tantalum nitride [No. 225], in shear on (001) along [110], other stresses relaxed | DFT (r2SCAN) (remark: in r2SCAN the structure is unstable, or nearly so, even before it's strained) | distance between the Ta-N neighbours that the load stretches most (at 43.8% shear strain): 2.523 Å
amorphous SiO2 with 4.1 Si-CH3 per nm², C atom (in a molecule with no bond to the surface; bonded to H and 2 C; one of 5 alike) of intact adsorbed benzaldehyde, coverage 0.69 per nm² | HSE06 ΔSCF on r²SCAN+rVV10 geometries (remark: not checked against measurements; one small patch, and a learned potential made the glass; at best metastable, as a reacted form is lower) | core-level C 1s binding-energy shift (relative to C bonded to H and 2 C in gaseous benzaldehyde, 1.38 and 1.40 Å from its heavy neighbours): -0.98 eV
loss of one H atom from adsorbed CH$_3$N(CH$_2$)CH$_3$ to the Mo(110) surface, leaving CH$_3$N(CH$_2$)CH$_2$* and H* | harmonic transition-state theory on RPBE//rev-vdW-DF2 | log10 of the forward rate constant in s⁻¹ (200 °C): 6.4 | log10 of the forward rate constant in s⁻¹ (300 °C): 7.5 | log10 of the forward rate constant in s⁻¹ (400 °C): 8.3 | log10 of the backward rate constant in s⁻¹ (300 °C, per site at unit coverages): 3.4
amorphous InGaZnO4 (cooled at 270 K/ps), O atom (bonded to 1 In, 1 Ga and 2 Zn at 1.85 to 2.41 Å), defect-free, quenched sample 8 | HSE06 on r²SCAN geometries (remark: such values missed their lab check; a learned potential made the glass) | quadrupole coupling C_Q of ¹⁷O: -2.59 MHz